[RPBE on rescaled rev-vdW-DF2 geometries] Pt_Ta in Al3Ta(110) (Al-terminated, site depth 1.3 Å) (remark: the same calculation in rev-vdW-DF2 missed its lab check on pure metals): substitution energy (Pt taken from solid Pt, Ta returned to solid Ta) = -0.13 eV, segregation energy (from the like site 4.0 Å deep, negative if this site is favored) = 0.19 eV
[one-shot HSE06 on r2SCAN+rVV10 orbitals and geometries] freestanding (100)-oriented monoclinic HfO2 (P21/c) thin film with a thickness of 6 cation layers, with 2 H2O taken up on each face per 27 Å² cell (remark: not checked against measurements; sensitive to the arrangement of H; the k-mesh can miss a band edge): electron affinity (from the bulk band edge, mean of both faces) = 2.14 eV
[r2SCAN+rVV10//rev-vdW-DF2] Al(CH2CHCH2)(C2H5)2(ads) on RhAl(110) with Al/Rh termination (remark: the same calculation in rev-vdW-DF2 missed its lab check): adsorption energy (negative if bound) = -2.68 eV, formation energy (against Al(s), CH4(g) and H2(g)) = 4.11 eV
[r2SCAN+rVV10] atomic F adsorbed on α-cristobalite SiO2(101) with 4.9 Si-H per nm², coverage 0.61 per nm² (remark: at best metastable, as a reacted form is lower in r2SCAN+rVV10; a bond of the surface opens): deformation energy of the surface = 6.45 eV, interaction energy of the deformed adsorbate and surface = -7.39 eV, nonlocal dispersion term of the adsorption energy = -0.01 eV, zero-point energy change on adsorption = 0.07 eV, highest harmonic wavenumber of the adsorbate = 909 cm-1